Calculated properties

## OH-terminated m-HfO2(-111) (terminal OH: 2.3 nm⁻², bridging OH: 2.3 nm⁻²), Se atom (bonded to 2 H, and to Hf of the surface) of intact adsorbed H2Se, coverage 0.76 per nm²
r2SCAN+rVV10 results
remark: at best metastable, as a reacted form is lower
interatomic distance between bonded Se and H atoms: 1.47 Å
Se–Hf(surf) bond length: 3.03 Å
height h above the top non-H atom of the adsorbate-free slab: 1.1 Å